Calculated properties

DFT (PBEsol) gives the O impurity in a Σ7 [-111](321) symmetric tilt boundary of BCC W (1.06 at/nm² of solute) (remark: the same calculation in r2SCAN missed its lab check) an E_seg at the most stable site (reference: most stable site in bulk W, negative = bound) of -2.93 eV.